First-principles data

HSE predicts that interstitial H near the interface of pseudomorphic In0.5Ga0.5P on GaAs(001) (5.3 Å into the In0.5Ga0.5P from interface 1, bonded to 1 P at charge +1, bonded to 1 Ga at charge -1) (remark: one site in one model; a metastable level; its depth differs with its charge; this method missed its lab check; includes rebonding) has a vertical charge transition level above the GaAs VBM (charge +1 → 0) of 1.51 eV, a reorganization energy in the final charge state, q = +1 → 0 of 0.30 eV, a vertical charge transition level above the GaAs VBM (charge 0 → +1) of 0.50 eV, a reorganization energy in the final charge state, q = 0 → +1 of 0.71 eV and a mass-weighted structural difference between the equilibrium geometries in charge states +1 and 0 of 6.6 amu^½ Å. r2SCAN with a full core hole gives an O atom (neighbours Zn at 1.98 Å (which has 4 O), In at 2.15 Å (6 O), In at 2.40 Å (6 O), In at 2.40 Å (5 O)) in InGaZnO<sub>4</sub> in a low-density amorphous state at 5.53 g/cm³ (no defects, quench #6, broadening = 1 eV, energy calibrated to expt. ZnO peak) (remark: such values missed their lab check; a learned potential made the glass) an O K-edge absorption onset at a cross section of 0.25 Mb of 531.15 eV, an O K-edge XAS centroid (528–548 eV) of 538.16 eV, an E<sub>peak</sub> (O K-edge XAS, peak 1 of 2) of 532.6 eV and an energy position of oxygen K-edge XANES peak 2 of 2 of 538.5 eV. harmonic transition-state theory on RPBE//rev-vdW-DF2 predicts that the dissociation step *SiH<sub>3</sub>SiHSiH<sub>3</sub> → *SiH<sub>3</sub>SiH + *SiH<sub>3</sub> on the (0001) facet of Ti<sub>5</sub>Si<sub>3</sub> terminated by both Si and Ti (remark: the program warned about an electronic state; the barrier may be far too high, as the top wasn't joined to the reactant; no saddle, as the path falls straight to the products) has a log10 k<sub>fwd</sub> (s⁻¹) at 200 °C of 7.5, a log10 k<sub>fwd</sub> (s⁻¹) at 300 °C of 8.4, a log10 k<sub>fwd</sub> (s⁻¹) at 400 °C of 9.0 and a log10 of the reverse reaction rate per site in s⁻¹ at unit coverages and 300 °C of -0.1. r²SCAN predicts that Br bound to the Co vacancy in cobalt aluminide (Pm-3m, No. 221) (Br adjacent to 8 Al and 6 Co) (remark: run without spin, though r2SCAN would give the crystal moments) has a shortest bromine-aluminum distance of 2.58 angstrom, a shortest bromine-cobalt distance of 2.86 angstrom and a Br–vacancy distance (vacancy on the nearest ideal Co site) of 0.00 angstrom. DD-r2SCAN predicts that Mg on Hf's site next to Ti on Hf's site in monoclinic HfO2 (P21/c) (net spin 1 μB at charge -1 and 0 μB at charge -2) (remark: one charge is never the lowest (negative U); the host also self-traps holes; such values missed their lab check) has a Franck-Condon photoionization energy for hole release from charge -1 of 3.04 eV. r2SCAN+rVV10 predicts that the band of the bend of CH bonded to two C and Hf (mixed with the C-C stretch of CH bonded to two C and Hf; the highest in wavenumber of 6 such; 4 modes per cell) at the reacting site before the step O-Hf(C5H5)2Cl* + H2O → O-Hf(C5H5)2(OH)* + HCl (earlier: HfCp2Cl2 binds at O-H and loses Cl as HCl) on α-cristobalite SiO<sub>2</sub>(101) surface with 4.9 single silanol groups per nm² (cell area 1.6 nm²) (remark: such values missed their lab check in r2SCAN+rVV10) has an ω<sub>harm</sub> (lowest mode of the band) of 1461 cm^-1 and a harmonic vibrational frequency of the band's highest mode of 1477 cm^-1. r²SCAN predicts that ferroelectric orthorhombic (Pca2_1) Hf<sub>0.5</sub>Zr<sub>0.5</sub>O<sub>2</sub> with 1.56% uncompensated oxygen vacancies (per O site) ((111) film, equibiaxial strain 0%, one SQS realization (Hf<sub>16</sub>Zr<sub>16</sub>O<sub>63</sub>), lowest unconstrained path found for polarization switching in 32 f.u.) (remark: not checked against measurements; a path that begins at a vacancy wasn't tried) has a ferroelectric switching barrier of 58.1 meV per formula unit. r2SCAN ΔSCF on r2SCAN+rVV10 geometries predicts that a surface Zn atom (bonded to 3 O, and to N of the adsorbate; 1.3 Å below the adsorbate-free surface's top heavy atom; one of 3 alike) beside the adsorbed product of the step OH* + N2H4 → NHNH2* + H2O on hydroxylated wurtzite ZnO(0001) (5.6 bridging OH/nm²) (coverage 0.92 × 10¹⁴ cm⁻²) (remark: the slab has an unscreened polarization field; the slab's own field lowers the top's lines by roughly 0.2 eV against the substrate's; its calibration, in a metal, may not carry over; the product may have lower forms) has a Zn 2p3/2 BE (vs. E<sub>vac</sub> of the adsorbate-free surface, one-point calibration to experiment) of 1024.23 eV. r²SCAN predicts that substitutional gold on the gallium site in beta-gallium oxide (Ga site type: 6 × O at mean 2.00 Å, spin polarization 0 μB at q = 0 and 1 μB at q = -1) (remark: such values missed their lab check) has a relaxation energy in charge state 0, from the equilibrium geometry of charge state -1 of 1.16 eV, a Huang–Rhys factor on the q = 0 potential energy surface, starting from the q = -1 structure of 26, an effective harmonic phonon energy of the q = 0 potential energy curve in the 0/-1 configuration coordinate diagram of 39 meV, a relaxation energy in charge state -1, from the equilibrium geometry of charge state 0 of 1.22 eV, a Huang–Rhys factor on the q = -1 potential energy surface, starting from the q = 0 structure of 31 and an effective harmonic phonon energy of the q = -1 potential energy curve in the 0/-1 configuration coordinate diagram of 33 meV. HSE06+D3(BJ)//r2SCAN+rVV10 gives a single Zr adatom on bare AlN(10-10) (remark: the same calculation in r2SCAN+rVV10 missed its lab check on metal adatoms) an E<sub>b</sub> of the adatom relative to the free atom (negative = bound) of -4.717 eV. r²SCAN gives an O atom (bonded to 2 In and 3 Zn; 3.95 Å from the defect) at interstitial H (charge +1; as a hydroxyl; nearest metals Zn at 2.4 Å, Zn at 2.5 Å, Zn at 2.5 Å, In at 2.6 Å and Zn at 2.6 Å) in amorphous InZnO_x (In/Zn = 1/2) (remark: such values missed their lab check; a learned potential made the glass) a ¹⁷O quadrupolar coupling constant C_Q of -1.83 MHz and an electric field gradient asymmetry parameter of 0.72. HSE predicts that N on O's site near the interface of amorphous HfO2 on amorphous SiO2 (0.7 Å into the amorphous HfO2 from interface 1, at a site bonded to 1 Hf + 1 Si) (remark: one site in one model; one charge is only metastable; the glass itself may hold the carrier; not converged with the cell's size; this method missed its lab check) has a thermodynamic transition level ε(+3/+2) relative to the valence band maximum of amorphous HfO<sub>2</sub> of -0.42 eV, an energy from the +3/+2 transition level up to the amorphous HfO<sub>2</sub> CBM of 5.98 eV, a thermodynamic transition level ε(+3/+2) relative to the valence band maximum of amorphous SiO<sub>2</sub> of 0.40 eV and an energy from the +3/+2 transition level up to the amorphous SiO<sub>2</sub> CBM of 7.07 eV. r²SCAN predicts that an O atom (bonded to 1 In and 3 Zn; 2.53 Å from the defect) at an O vacancy (charge +2; the missing O was bonded to 1 In and 3 Zn; nearest metals Zn at 1.7 Å, Zn at 1.9 Å, Zn at 2.5 Å, In at 2.7 Å and Zn at 3.3 Å) in amorphous In-Zn oxide (In:Zn = 1:5) (remark: not checked against measurements; a learned potential made the glass; includes a lasting rearrangement of the glass; without the cell's charged background, about 0.2 eV higher per unit of positive charge; with the core hole its sign may differ) has an initial-state oxygen 1s core-electron binding energy minus its mean value in the film without defects of 0.53 eV and an O 1s binding energy shift without final-state effects, relative to the same atom in the absence of the defect of 0.11 eV. transition-state theory on rev-vdW-DF2//r2SCAN+rVV10 gives the reaction O-H* + InMe3 → O-InMe2* + CH4 (first ligand exchange) on Ge(100)-(2×1), with one OH and one H on each dimer, and every OH on the same side of the row (1.28 nm² cell) (remark: r2SCAN+rVV10 missed its lab check on barriers) a log10 of the gas-surface reaction rate in s⁻¹ per free site at a reactant gas pressure of 1 Torr and 100 °C of 2.0, a log10 of the gas-surface reaction rate in s⁻¹ per free site at a reactant gas pressure of 1 Torr and 200 °C of 1.5, a log10 of the gas-surface reaction rate in s⁻¹ per free site at a reactant gas pressure of 1 Torr and 300 °C of 1.2, a log10 of the gas-surface reaction rate in s⁻¹ per free site at a reactant gas pressure of 1 Torr and 400 °C of 1.0, a log10 of the rate constant in s⁻¹ from the adsorbed state at 100 °C of 4.5 and a log10 of the rate constant in s⁻¹ from the adsorbed state at 200 °C of 6.4. HSE gives H at an interstitial site in amorphous In-Ta oxide (In:Ta = 5:1 at. ratio) (remark: a learned potential made the glass; not checked against measurements) an inter-site standard deviation of the lowest single-step proton migration barrier between O atoms, charge +1 of 0.26 eV. r2SCAN+rVV10//rev-vdW-DF2 predicts that Rh(Me-amd)(CO)2 adsorbed on Rh(111) precovered with 1.9 Me-amd per nm² (1.57 nm² cell, Me-amd: N,N'-dimethylacetamidinate) (remark: the same calculation in rev-vdW-DF2 missed its lab check on clean surfaces; the slab's lower magnetic state isn't used) has an E<sub>ads</sub> (negative if bound) of -4.01 eV. ωB97M-V/SMD//B3LYP-D4 predicts that the third transition state in the aqueous cleavage of the Si-Si bond of Si(SiH3)2F-SiH3 (a cluster model of silicon) by water (helped by H3PO4) (3 further explicit waters, etchant at 1 mol/L, associative path; at this point: 2 H transfers) has an intrinsic atomic orbital partial charge on the central silicon atom of 1.07 e and an IAO partial charge of the leaving silicon atom of -0.07 e. r2SCAN ΔSCF predicts that the beryllium-indium pair (Be<sub>Ga</sub>–In<sub>Ga</sub>) in wurtzite gallium nitride (charge -1, atom: In with 4 N at 2.09 to 2.13 Å, part of the defect) (remark: such values missed their lab check, which had only other elements) has an In 3d core-level binding energy shift relative to substitutional In on the Ga site in charge state 0 of -0.44 eV, an initial-state term of ΔE<sub>B</sub>(In 3d) (reference: In on the Ga site, defect charge 0) of -0.44 eV and a final-state relaxation contribution to the In 3d BE shift (reference: In on the Ga sublattice at charge 0) of 0.00 eV. r²SCAN gives the recoil ejection of Mo from the surface of initially clean Mo(110) with 3.6 N atoms added per nm² (outward kick perpendicular to the surface on the Mo atom (10 Mo-Mo plus 1 Mo-N surface bonds, 1.08 Å below the top atom), 0.84 nm² supercell at 0 K) (remark: this method missed its lab check on differences between elements' cohesive energies) an unrelaxed binding energy of Mo (cost of removal as a neutral atom, all atoms fixed) of 8.75 eV. transition-state theory with Eckart tunneling on PBE0-D3(BJ)//ωB97X-D3(BJ) predicts that the gas-phase abstraction Ni(Me-amd)2 + CH3 → Ni(CH3NC(CH2)NCH3)(Me-amd) + CH4 (Me-amd: N,N'-dimethylacetamidinate) (remark: not checked against measurements) has a log₁₀ of the second-order rate constant (cm³ molecule⁻¹ s⁻¹) in the infinite-pressure limit at 100 °C of -16.4, a log₁₀ of the second-order rate constant (cm³ molecule⁻¹ s⁻¹) in the infinite-pressure limit at 200 °C of -15.8, a log₁₀ of the second-order rate constant (cm³ molecule⁻¹ s⁻¹) in the infinite-pressure limit at 300 °C of -15.4 and a log₁₀ of the second-order rate constant (cm³ molecule⁻¹ s⁻¹) in the infinite-pressure limit at 400 °C of -15.0. r2SCAN+rVV10 gives a Pca2_1 Hf<sub>0.5</sub>Zr<sub>0.5</sub>O<sub>2</sub> (011) slab in vacuum (8 cation layers) (adsorbed OH⁻/H⁺ pairs at 1 per 37 Å² (anion on the positive face, cation on the negative), alternately stacked Hf and Zr planes, polar direction parallel to c) (remark: not checked against measurements; the bare film is only metastable) a ΔE per surface charge pair added by H<sub>2</sub>O uptake, vs. the bare slab (negative if favorable) of -2.992 eV. ωB97X-D3(BJ) gives the transition state of the gas-phase ligand exchange Ti(CH3)2I2 + Al(CH3)3 → Ti(CH3)3I + Al(CH3)2I (singlet path) an absolute value of the imaginary frequency of 495 cm^-1 and a Σq_Hirshfeld (atoms of reactant 1) of -0.03 e. DD-PBE0 on HSE06 geometries gives Mg on Si's site next to Ti on Si's site in beta-Si3N4 (P63/m) (charge -1, spin 1/2, about C1 symmetry, nucleus: N with 2 Si at 1.74 Å and 1 Mg at 2.02 Å, with the most spin) an a<sub>iso</sub>(¹⁴N) of 23.1 MHz, a dipolar hyperfine coupling T of ¹⁴N (A∥ = A<sub>iso</sub> + 2T) of 36.1 MHz, a ¹⁴N nuclear quadrupole coupling constant of 4.98 MHz and an atomic spin population (Voronoi partitioning) of 0.746 electrons. optB88-vdW//rev-vdW-DF2 gives Ir(hfac)(CO)<sub>2</sub>* on Ir(100) (hfac: hexafluoroacetylacetonate) (remark: the same calculation in rev-vdW-DF2 missed its lab check on binding energies) a harmonic ΔG<sub>ads</sub> at 200 °C, 10 Pa of -2.05 eV, a harmonic ΔG<sub>ads</sub> at 300 °C, 10 Pa of -1.75 eV and a harmonic ΔG<sub>ads</sub> at 400 °C, 10 Pa of -1.45 eV. RPBE//rev-vdW-DF2 predicts that the reaction chd* → cyclo[CH<sub>2</sub>CHCHCHCHCH]* + H* on Ru(0001) precovered with 5.9 Cl per nm² (1.02 nm² cell, chd: 1,3-cyclohexadiene) has a transition-state energy relative to the separately adsorbed products of 0.52 eV and a coverage-induced shift of the transition-state energy from its clean-surface value, both relative to the gas phase of 1.91 eV. RPBE//rev-vdW-DF2 predicts that the reaction Ru(CH2C(CH)CH2)* → Ru* + CH2C(CH)CH2* on Al/Ru-terminated RuAl(110) (remark: the barrier may be far too high, as the path may not begin at the reactant's lowest pose) has an intrinsic activation energy of the surface step, from the adsorbed reactant of 1.09 eV. r2SCAN+rVV10 predicts that the band of the O-H stretch of hydrogen-bonded OH bonded to two Al (the higher in wavenumber of 2 such; one mode per cell) at the reacting site before the step O-SiMe3* + AlMe3 → O-AlMe2* + SiMe4 (earlier: SiMe3(NMe2) binds at O-H and loses NMe2 as HNMe2) on α-Al<sub>2</sub>O<sub>3</sub>(0001) (hydroxylated, bridging OH: 15.3 nm⁻²) (cell area 1.4 nm²) has an average bond length for the stretching mode of 0.956 angstrom, a Cartesian force constant of the bonded pair projected onto the bond axis of 50.2 eV/Å² and a H···C H-bond distance of 2.00 angstrom. HISS predicts that interstitial-type O defect near the boundary of non-crystalline HfO<sub>2</sub> on non-crystalline In<sub>2</sub>O<sub>3</sub> (1.1 Å into the amorphous In2O3 from interface 2, bonded to 2 In + 1 O at charge +2, bonded to 1 Hf + 3 In at charge -2) (remark: one site in one model; one charge is only metastable; the glass itself may hold the carrier; includes a wider rearrangement of the stack; the defect moves or rebonds away from this site; not converged with the cell's size; the same calculation in HSE06 missed its lab check) has a thermodynamic transition level ε(0/-1) relative to the valence band maximum of amorphous In<sub>2</sub>O<sub>3</sub> of 3.09 eV. r2SCAN-D4/SMD//B3LYP-D4 with 12 explicit outer waters predicts that the aqueous half-reaction [WOF4(H2O)]⁻ + e⁻ ⇌ [WF4(OH)2]²⁻ (remark: the method's mean absolute error on like measurements is 0.30 V) has an E°_red (vs. SHE) of -1.25 V. LC-ωPBE-D3(BJ)/SMD//B3LYP-D4 predicts that the aqueous cleavage of the Sc-O bond of Sc(OH)F(H2O)-OSc(OH)2(H2O) (a cluster model of Sc2O3) by HF with H3O⁺ (3 further explicit waters, etchant at 1 mol/L, its parts already together, a path on which the metal first binds the new group) (remark: this method missed its lab check; another path, with a much lower barrier, may be taken instead; the metal has fewer neighbors than in many solids, so may react far more easily than its film; the metal may hold too few waters; ωB97M-V's barriers on metals are below measured ones; forms with a further bridge, which can be much lower, were left out) has a log10 of the pseudo-first-order Eyring rate constant per bond in s⁻¹ at 25 °C and 1 mol/L preassociated etchant of 5.1. PBEsol on HSE06 geometries gives titanium at an interstitial site in zinc blende gallium arsenide (F-43m, No. 216) (charge +1, spin 3/2, about Td symmetry, nucleus: As with 4 Ga at 2.45 to 2.46 Å, 6.34 Å from the atom with the most spin, mean of 24 alike) (remark: the isotropic part lacks core polarization; in a test radical the isotropic part was over 25% off the all-electron value) a ⁷⁵As isotropic hfcc of 3.97 MHz and a ⁷⁵As anisotropic hyperfine constant b (A∥ = a + 2b) of 0.27 MHz. TASK predicts that interstitial-type H defect near the boundary of non-crystalline ZrO<sub>2</sub> on non-crystalline Al<sub>2</sub>O<sub>3</sub> (1.9 Å inside a-ZrO<sub>2</sub> from interface 2, coordinated by 1 O (q = +1) or 2 Zr (q = -1)) (remark: one site in one model; the H stays a proton, with its electrons on the stack's own atoms; the same calculation in HSE06 missed its lab check) has a defect effective U parameter centered on charge state 0 of -1.03 eV.